First-principles data

Crystal & Theory & Mo–O distance in the transition state, breaking bond [Å] & Imaginary frequency of the transition state (magnitude, rigid slab) [cm⁻¹] & Bader charge on the adsorbate in the transition state (net) [e] & Zero-point energy contribution to the forward activation barrier [eV] \\
\hline
surface reaction MoOI$_2$_ads → MoI$_2$_ads + O_ads on tetragonal MoSi$_2$(110) terminated by both Mo and Si atoms & rev-vdW-DF2 & 2.66 & 58 & -1.75 & -0.03 \\